Cr(SO4)2 (space group P1); r²SCAN+U shifted to the HSE06 gap; principal index of refraction at λ = 589 nm with vibration direction 32° from c: 1.05; RI at 589 nm (vibration direction 25° from a): 1.31; principal refractive index at 589 nm (33° from b): 1.53
Hg1212 (space group P4/mmm); r²SCAN shifted to the HSE06 gap; RI at 589 nm (polarization ⊥ c): 3.16; refractive index for 589 nm light polarised parallel to the c-axis: 2.27
Mg2MnBr6 (space group P-31m); r²SCAN+U+rVV10 shifted to the HSE06 gap; RI at 589 nm (polarization ⊥ c): 1.91; refractive index for 589 nm light polarised parallel to the c-axis: 1.88
Sr2Zn3O5 (space group Immm); r²SCAN shifted to the HSE06 gap; real part of the refractive index for E ∥ a at 589 nm: 2.00; index of refraction along b at a wavelength of 589 nm: 2.06; refractive index for 589 nm light polarised parallel to the c-axis: 2.09